According to HSE06 on r2SCAN geometries, a Zn atom (bonded to 4 O; 2.97 Å from the defect) at interstitial H (charge -1; as a hydroxyl; nearest metals Ga at 2.3 Å, Zn at 2.5 Å, Zn at 2.8 Å, Zn at 2.9 Å and Zn at 3.0 Å) in amorphous GaZnO_x (Ga/Zn = 1/1) (remark: such values missed their lab check; a learned potential made the glass; metals trap two of the electrons, and in HSE06 such forms are almost never as stable as charge +1; includes a lasting rearrangement of the glass) has a ⁶⁷Zn C_Q of 18.6 MHz.

According to HSE06 on r2SCAN geometries, a Zn atom (bonded to 4 O; 3.57 Å from the defect) at an O vacancy (charge 0; the missing O was bonded to 1 In, 1 Ga and 2 Zn; nearest metals Ga at 1.7 Å, In at 1.9 Å, Zn at 2.0 Å, Zn at 2.6 Å and Ga at 2.8 Å) in amorphous oxide with a metal composition of In:Ga:Zn = 2:1:3 (remark: such values missed their lab check; a learned potential made the glass; it may ionize in a larger cell) has a ⁶⁷Zn C_Q of 26.7 MHz.

According to HSE06 on r2SCAN geometries, a Zn atom (bonded to 4 O at 1.91 to 2.15 Å) in amorphous oxide with a metal composition of In:Ga:Zn = 4:1:1 (defect-free, quenched sample 2) (remark: such values missed their lab check; a learned potential made the glass) has a ⁶⁷Zn C_Q of 35.0 MHz.

At the HSE06 on r2SCAN geometries level, a Zn atom (bonded to 4 O; 2.76 Å from the defect) at interstitial H (charge +1; as a hydroxyl; nearest metals Zn at 2.4 Å, Zn at 2.4 Å, Zn at 2.4 Å, Zn at 2.5 Å and Zn at 2.5 Å) in amorphous InZnO_x (In/Zn = 1/5) (remark: such values missed their lab check; a learned potential made the glass) shows a ⁶⁷Zn C_Q of 27.4 MHz.

According to HSE06 on r2SCAN geometries, a Zn atom (bonded to 4 O; 3.93 Å from the defect) at an O vacancy (charge 0; the missing O was bonded to 1 In and 3 Zn; nearest metals Zn at 1.8 Å, Zn at 1.8 Å, Zn at 1.8 Å, In at 2.2 Å and Zn at 3.1 Å) in amorphous InZnO_x (In/Zn = 1/3) (remark: such values missed their lab check; a learned potential made the glass; includes a lasting rearrangement of the glass) has a ⁶⁷Zn C_Q of 20.2 MHz.

According to HSE06 on r2SCAN geometries, a Zn atom (bonded to 4 O; 3.53 Å from the defect) at an O vacancy (charge 0; the missing O was bonded to 2 In and 1 Ga; nearest metals Ga at 1.5 Å, In at 1.8 Å, In at 2.5 Å, Ga at 3.4 Å and Zn at 3.5 Å) in amorphous oxide with a metal composition of In:Ga:Zn = 3:1:2 (remark: such values missed their lab check; a learned potential made the glass) has a ⁶⁷Zn C_Q of 12.7 MHz.

At the r²SCAN level, a Zn atom (bonded to 4 O; 3.97 Å from the defect) at interstitial H (charge +1; as a hydroxyl; nearest metals Zn at 2.4 Å, Zn at 2.6 Å, Zn at 2.6 Å, In at 2.7 Å and Zn at 2.8 Å) in amorphous InZnO_x (In/Zn = 1/2) (remark: such values missed their lab check; a learned potential made the glass) shows a ⁶⁷Zn C_Q of 20.9 MHz and a η (EFG) of 0.60.

At the r²SCAN level, a Zn atom (with a share of the trapped electrons; neighbours O at 2.08, 2.09 and 2.12 Å; nearest metal Ga at 2.38 Å; 4.52 Å from the defect) at interstitial H (charge -1; as a hydroxyl; nearest metals Zn at 2.5 Å, Ga at 2.7 Å, Ga at 2.8 Å, Zn at 2.8 Å and In at 2.9 Å) in amorphous InGaZnO4 (cooled at 3 K/ps) (remark: such values missed their lab check; a learned potential made the glass; metals trap two of the electrons, and in HSE06 such forms are almost never as stable as charge +1) shows a ⁶⁷Zn C_Q of -19.4 MHz and a η (EFG) of 0.83.

At the r²SCAN level, a Zn atom (bonded to 5 O; 2.49 Å from the defect) at interstitial H (charge +1; as a hydroxyl; nearest metals Zn at 2.5 Å, In at 2.5 Å, In at 2.6 Å, Ga at 2.7 Å and In at 3.1 Å) in amorphous oxide with a metal composition of In:Ga:Zn = 2:1:1 (remark: such values missed their lab check; a learned potential made the glass) shows a ⁶⁷Zn C_Q of 13.7 MHz and a η (EFG) of 0.56.

According to r2SCAN with semicore states, a Zn atom (bonded to 4 O at 1.93 to 2.05 Å) in amorphous oxide with a metal composition of In:Ga:Zn = 1:2:1 (defect-free, quenched sample 3) (remark: such values missed their lab check; a learned potential made the glass) has a ⁶⁷Zn C_Q of 15.4 MHz.

At the HSE06 on r2SCAN geometries level, a Zn atom (bonded to 4 O; 3.33 Å from the defect) at an O vacancy holding one H (charge -1; as H on metal; the missing O was bonded to 1 Ga and 3 Zn; nearest metals Zn at 1.4 Å, Zn at 1.9 Å, Zn at 2.0 Å, Ga at 2.3 Å and Zn at 3.3 Å) in amorphous GaZnO_x (Ga/Zn = 1/5) (remark: such values missed their lab check; a learned potential made the glass; it may ionize in a larger cell; metals trap two of the electrons, and in HSE06 such forms are almost never as stable as charge +1) shows a ⁶⁷Zn C_Q of 24.3 MHz.

According to HSE06 on r2SCAN geometries, a Zn atom (bonded to 4 O; 3.22 Å from the defect) at interstitial H (charge -1; as H on metal; nearest metals Zn at 1.7 Å, In at 1.9 Å, Zn at 2.5 Å, Zn at 3.2 Å and In at 3.3 Å) in amorphous InZnO_x (In/Zn = 1/1) (remark: such values missed their lab check; a learned potential made the glass; usually not the lowest form at this charge) has a ⁶⁷Zn C_Q of 32.0 MHz.

At the LAK on r2SCAN geometries level, a Zn atom (bonded to 4 O at 1.95 to 2.02 Å) in amorphous oxide with a metal composition of In:Ga:Zn = 1:1:4 (defect-free, quenched sample 4) (remark: such values missed their lab check; a learned potential made the glass) shows a ⁶⁷Zn C_Q of -19.8 MHz.

At the LAK on r2SCAN geometries level, a Zn atom (bonded to 4 O; 3.67 Å from the defect) at an O vacancy holding one H (charge -1; as H on metal; the missing O was bonded to 2 In and 1 Zn; nearest metals In at 1.6 Å, In at 2.1 Å, In at 2.2 Å, Zn at 2.6 Å and Zn at 3.1 Å) in amorphous oxide with a metal composition of In:Ga:Zn = 3:1:1 (remark: such values missed their lab check; a learned potential made the glass; it may ionize in a larger cell; metals trap two of the electrons, and in HSE06 such forms are almost never as stable as charge +1) shows a ⁶⁷Zn C_Q of 19.8 MHz.

At the HSE06 on r2SCAN geometries level, a Zn atom (bonded to 4 O; 3.54 Å from the defect) at an O vacancy holding one H (charge -1; as H on metal; the missing O was bonded to 2 In and 2 Zn; nearest metals Zn at 1.8 Å, In at 2.0 Å, Zn at 2.3 Å, In at 2.7 Å and In at 3.7 Å) in amorphous In-Ga-Zn oxide (In:Ga:Zn = 5:1:6) (remark: such values missed their lab check; a learned potential made the glass; it may ionize in a larger cell; metals trap two of the electrons, and in HSE06 such forms are almost never as stable as charge +1) shows a ⁶⁷Zn C_Q of 13.7 MHz.

According to r²SCAN, a Zn atom (bonded to 4 O; 3.68 Å from the defect) at an O vacancy holding one H (charge +1; as H on metal; the missing O was bonded to 1 In, 1 Ga and 1 Zn; nearest metals Ga at 1.9 Å, Zn at 2.3 Å, In at 2.6 Å, Zn at 3.0 Å and In at 3.5 Å) in amorphous oxide with a metal composition of In:Ga:Zn = 4:2:3 (remark: such values missed their lab check; a learned potential made the glass) has a ⁶⁷Zn C_Q of 28.2 MHz and a η (EFG) of 0.38.

According to LAK on r2SCAN geometries, a Zn atom (bonded to 4 O at 1.92 to 2.03 Å) in amorphous oxide with a metal composition of In:Ga:Zn = 1:1:2 (defect-free, quenched sample 4) (remark: such values missed their lab check; a learned potential made the glass) has a ⁶⁷Zn C_Q of 18.0 MHz.

At the HSE06 on r2SCAN geometries level, a Zn atom (with a share of the trapped electrons; neighbours O at 1.95, 2.02 and 2.27 Å; nearest metal In at 2.60 Å; 3.53 Å from the defect) at interstitial H (charge -1; as a hydroxyl; nearest metals Zn at 2.4 Å, Zn at 2.5 Å, Zn at 2.6 Å, Ga at 2.6 Å and Zn at 3.0 Å) in amorphous oxide with a metal composition of In:Ga:Zn = 1:3:6 (remark: such values missed their lab check; a learned potential made the glass; metals trap two of the electrons, and in HSE06 such forms are almost never as stable as charge +1; includes a lasting rearrangement of the glass; the sign means little, as η is near 1) shows a ⁶⁷Zn C_Q of -25.5 MHz and a η (EFG) of 0.92.

According to LAK on r2SCAN geometries, a Zn atom (bonded to 5 O; to 4 O without the defect; 3.21 Å from the defect) at interstitial H (charge -1; as a hydroxyl; nearest metals Ga at 2.3 Å, Ga at 2.5 Å, Ga at 2.6 Å, Zn at 3.1 Å and Zn at 3.1 Å) in amorphous GaZnO_x (Ga/Zn = 1/2) (remark: such values missed their lab check; a learned potential made the glass; metals trap two of the electrons, and in HSE06 such forms are almost never as stable as charge +1; the sign means little, as η is near 1) has a ⁶⁷Zn C_Q of -14.1 MHz.